Simulation summary

Within HSE06, the (101) surface plane of NiAu₂Zn₃ [P4/mmm] (film 8.6 angstroms in thickness) is found to have a work function Φ of 4.20 eV.
The (001) surface of Nb4InTe4Se4 [F-43m] (11.0 Å film) was studied in PBEsol, where its work function Φ equals 4.84 eV.
Within r2SCAN, the (010) surface plane of Ti₆Ir₅ [Cmmm] (film 6.3 angstroms in thickness) is found to have a work function Φ of 4.44 eV.
Within HSE06, the (001) surface plane of Ti₄VN₄ [I4/m] (film 8.4 angstroms in thickness) is found to have a work function Φ of 3.03 eV.